Computed values

monoclinic C8H7NO6 (P2_1/m) was studied in r2SCAN+rVV10, where its mean Bader basin volume (C) equals 8.0 Å³, its mean Bader basin volume (H) equals 3.7 Å³, its mean Bader basin volume (O) equals 16.2 Å³ and its mean Bader basin volume (N) equals 13.1 Å³.